Computed values

At the r2SCAN+SOC level, Al1 As3 Ga2 In1 Sb1 [Amm2] (+3% biaxial strain in the (001) plane) shows an E(ε) − E(0) of 13.26 meV atom⁻¹ and a mean in-plane stress σ∥ (positive = tensile) of 2.653 GPa.
At the PET-MAD-S 1.6 (machine-learned potential) level, Hg4 Se5 Te1 Zn2 [P3m1] (+3% biaxial strain in the (10-10) plane, other dimensions held) shows an E(ε) − E(0) of 16.75 meV atom⁻¹ and a mean in-plane stress σ∥ (positive = tensile) of 2.970 GPa.
At the GFN1-xTB (tight binding) level, 4H-SiC (+0.5% biaxial strain in the (10-10) plane) shows an E(ε) − E(0) of 0.793 meV atom⁻¹ and a mean in-plane stress σ∥ (positive = tensile) of 2.243 GPa.
According to GGA-PBEsol, O3 W1 [Pm3̄m] (+3.6% biaxial strain in the (111) plane, other dimensions held) has an E(ε) − E(0) of 54.12 meV atom⁻¹ and a mean in-plane stress σ∥ (positive = tensile) of 16.61 GPa.
According to GFN1-xTB (tight binding), Al4P3As [P-4m2] (+1.6% uniaxial strain along [100], other dimensions held) has an E(ε) − E(0) of 2.065 meV atom⁻¹ and a σ (uniaxial, tension positive) of 1.875 GPa.
According to PET-OMAD-S (machine-learned potential), infinite-layer SrCuO2 [P4/mmm] (+1.6% biaxial strain in the (001) plane) has an E(ε) − E(0) of 7.044 meV atom⁻¹ and a mean in-plane stress σ∥ (positive = tensile) of 5.322 GPa.
According to LDA, Ba2CaWO6 [C2/m] (+2% uniaxial strain along [001]) has an E(ε) − E(0) of 2.920 meV atom⁻¹ and a σ (uniaxial, tension positive) of 3.440 GPa.
According to r2SCAN+rVV10, 1T-HfSe₂ [P3̄m1] (+1.5% biaxial strain in the (0001) plane, other dimensions held) has an E(ε) − E(0) of 5.057 meV atom⁻¹ and a mean in-plane stress σ∥ (positive = tensile) of 2.160 GPa.